Computed values

With RPBE, we obtain for oxygen at the coincidence-lattice interface of iridium (111) with the aluminum-terminated (0001) face of α-phase Al2O3 (one solute atom per 0.77 nm², matched at 3:1 surface cells, rotated by 30°, Al2O3 strained by -1.1% and -1.1%) (remark: the same calculation in r2SCAN missed its lab check; an idealized interface, with no sites tried inside the Al2O3; the cell's two interfaces act on each other across the thin layer) a Rice-Wang strengthening energy per solute atom (positive = strengthening, negative = embrittling), solute remaining on the Al2O3 surface of 0.55 eV.
With RPBE, we obtain for B substituting for Si at the coincidence interface of tetragonal MoSi2(110) with β-Si3N4(0001) (one solute atom per 0.53 nm², matched at 3:1 surface cells, rotated by 29.9°, Si3N4 strained by 3.1% and 2.8%) (remark: the same calculation in r2SCAN missed its lab check; an idealized interface, with no sites tried inside the Si3N4; the fracture surfaces are metastable) a Rice-Wang strengthening energy per solute atom (positive = strengthening, negative = embrittling), solute remaining on the MoSi2 surface of 0.43 eV.
Calculations on Cl substituting for Al at the coincidence interface of Al-terminated θ-CuAl2(001) with O-terminated α-quartz SiO2(0001) (one solute atom per 1.08 nm², matched at 3:5 surface cells, rotated by 15°, SiO2 strained by 3.5% and -0.4%) with RPBE (remark: the same calculation in r2SCAN missed its lab check; an idealized interface, with no sites tried inside the SiO2; the partner has distorted; the fracture surfaces are metastable; the conductor would break within itself first; the bare oxygen-rich face may have a lower form) yield a Rice-Wang strengthening energy per solute atom (positive = strengthening, negative = embrittling), solute remaining on the CuAl2 surface of -0.53 eV.
Calculations on fcc Rh Σ3(112)[1-10] symmetrical tilt grain boundary with Cu solute (one solute atom per 0.71 nm²) with DFT (r2SCAN) (remark: only its sign was checked against measurements) yield a Rice-Wang change in work of separation per solute atom, solute at its most stable site on either fracture surface (negative if embrittling) of -0.45 eV and a change in ideal work of separation per area, solute in its most stable free-surface site on either side of -0.10 J/m2.
Calculations on Ag solute atom at the [1-10]-axis Σ11 symmetric tilt CSL boundary on the (332) plane of fcc Cu (one solute atom per 1.20 nm²) with DFT (r2SCAN) (remark: only its sign was checked against measurements) yield a Rice-Wang change in work of separation per solute atom, solute at its most stable site on either fracture surface (negative if embrittling) of -0.29 eV and a change in ideal work of separation per area, solute in its most stable free-surface site on either side of -0.04 J/m2.
Calculations on S at the coincidence heterointerface of Rh(111) on Si-terminated 3C-SiC(111) (one solute atom per 0.75 nm², matched at 4:3 surface cells, rotated by 30°, SiC strained by 0.7% and 0.7%) with DFT (r2SCAN) (remark: this method missed its lab check; an idealized interface, with no sites tried inside the SiC; the conductor would break within itself first) yield an effect of solute on work of separation, per solute atom, Rice-Wang (positive = cohesion-enhancing, negative = embrittling), Rh-side fracture surface carrying the solute of -2.78 eV and a change in work of separation per unit area (solute on the Rh fracture surface) of -0.59 J/m2.
Calculations on interstitial oxygen at the (310)[001] Σ5 symmetric tilt grain boundary of fluorite CoSi2 (one solute atom per 0.89 nm²) with RPBE (remark: not checked against measurements; the host has moments that may be an artifact; the fracture surfaces are metastable) yield a Rice-Wang change in work of separation per solute atom, solute at its most stable site on either fracture surface (negative if embrittling) of -1.22 eV.
With DFT (PBEsol), we obtain for a S_Ru substitutional defect at the Σ7 (321)[-111] symmetric tilt GB in RuAl (CsCl type) (one solute atom per 1.00 nm²) (remark: not checked against measurements) a Rice-Wang change in work of separation per solute atom, solute at its most stable site on either fracture surface (negative if embrittling) of -2.12 eV.
With RPBE, we obtain for interstitial N at the coincidence interface of tetragonal MoSi2(110) with N-terminated TiN(111) (one solute atom per 0.71 nm², matched at 4:9 surface cells, rotated by 0.1°, TiN strained by 0.9% and 0.6%) (remark: the same calculation in r2SCAN missed its lab check; an idealized interface, with no sites tried inside the TiN; the fracture surfaces are metastable) a Rice-Wang strengthening energy per solute atom (positive = strengthening, negative = embrittling), solute remaining on the MoSi2 surface of -1.39 eV.
Calculations on interstitial F at the coincidence interface of Al-terminated θ-CuAl2(001) with two sheets of graphene (one solute atom per 1.08 nm², matched at 3:20 surface cells, rotated by 15°, graphene strained by 3.5% and -0.4%) with r2SCAN+rVV10 (remark: the same calculation in r2SCAN missed its lab check; an idealized interface, with no sites tried inside the graphene) yield a Rice-Wang strengthening energy per solute atom (positive = strengthening, negative = embrittling), solute remaining on the CuAl2 surface of -0.05 eV and a change in work of separation per unit area, solute on the CuAl2 fracture surface of -0.01 J/m2.
With DFT (PBEsol), we obtain for interstitial B at the coincidence interface of B20 CoSi(001) with Ti-terminated TiN(111) (one solute atom per 1.15 nm², matched at 6:15 surface cells, rotated by 0°, TiN strained by 1.5% and -2.4%) (remark: the same calculation in r2SCAN missed its lab check; an idealized interface, with no sites tried inside the TiN; the interface was relaxed in a higher electronic state; the conductor would break within itself first) a Rice-Wang strengthening energy per solute atom (positive = strengthening, negative = embrittling), solute remaining on the CoSi surface of 0.72 eV.
With DFT (r2SCAN), we obtain for sulfur substituted for aluminum at the symmetrical Σ11 (113)[1-10] tilt boundary in Al3Sc with the L1_2 structure (one solute atom per 1.11 nm²) (remark: not checked against measurements) a Rice-Wang change in work of separation per solute atom, solute at its most stable site on either fracture surface (negative if embrittling) of -1.53 eV, a change in ideal work of separation per area, solute in its most stable free-surface site on either side of -0.22 J/m2 and a surface segregation energy from a substitutional site in bulk Al3Sc, solute at its most stable site on either fracture surface (negative if bound) of -2.54 eV.
With DFT (PBEsol), we obtain for the Σ3 (111)[1-10] symmetric tilt CSL boundary in CsCl-type NiAl with Ni substituted by Zr (one solute atom per 0.57 nm²) (remark: not checked against measurements) a Rice-Wang change in work of separation per solute atom, solute at its most stable site on either fracture surface (negative if embrittling) of -1.25 eV.
Calculations on In solute at the Σ9(114)[1-10] STGB in bcc Mo (one solute atom per 0.84 nm²) with DFT (PBEsol) (remark: only its sign in r2SCAN was checked against measurements) yield a Rice-Wang embrittlement energy per solute atom, signed negative for embrittlers and positive for cohesion enhancers, solute not redistributed after cleavage of -1.08 eV.
With rev-vdW-DF2, we obtain for interstitial C at the coincidence interface of B20 CoSi(001) with two sheets of graphene (one solute atom per 0.77 nm², matched at 4:15 surface cells, rotated by 15°, graphene strained by 0.8% and -3%) (remark: the same calculation in r2SCAN missed its lab check; an idealized interface, with no sites tried inside the graphene; the interface was relaxed in a higher electronic state) a Rice-Wang strengthening energy per solute atom (positive = strengthening, negative = embrittling), solute remaining on the CoSi surface of 0.02 eV.
Calculations on Ag at the coincidence interface of Cu(111) with N-terminated wurtzite AlN(000-1) (one solute atom per 0.72 nm², matched at 13:9 surface cells, rotated by 13.9°, AlN strained by -2.2% and -2.2%) with RPBE (remark: the same calculation in r2SCAN missed its lab check; an idealized interface, with no sites tried inside the AlN; the fracture surfaces are metastable; the conductor would break within itself first; includes a transfer of charge that parted faces wouldn't have) yield a Rice-Wang strengthening energy per solute atom (positive = strengthening, negative = embrittling), solute remaining on the AlN surface of -0.48 eV.